1. Ti2FeCoAl8 in I4/mmm: AM05 net magnetization 0.07 μ_B/atom
2. Ga3AlAs2Sb2 in Pmm2, orthorhombic, (100) in-plane biaxial strain of +0.8%: PBEsol average volume per atom 25.9 Å3/atom
3. Cu2SbPS8 in C2, monoclinic: AK13 (remark: doubtful) effective mass of electrons 1.94 mₑ
4. CaCO3 in C2/m, monoclinic: HSE06+BSE lowest direct exciton binding energy 2.161 eV, n at 589 nm including e–h interaction 1.747; vs experimental value: CaCO3 (calcite): refractive index = 1.658 (at 589 nm, one index of a birefringent crystal)
5. ZrTaSi in Fmmm: optB86b-vdW N(E) within ~0.2 eV of E_F 0.552 states/eV per atom, relative total energy (P4/nmm phase taken as zero) 41.02 meV per atom
6. LaFeSi3 in I4mm, tetragonal: mBEEF N(E) within ~0.2 eV of E_F 0.444 states/eV per atom
7. MgBeZnSe3 in P3m1, +2.4% shear strain between [1-100] and [0001]: PBEsol E(ε) − E(0) 0.652 meV per atom, tangential stress 0.397 GPa
8. MgSnF6 in Fm-3m, cubic: r²SCAN (remark: doubtful) orientationally averaged effective hole mass (harmonic average) 2.801 mₑ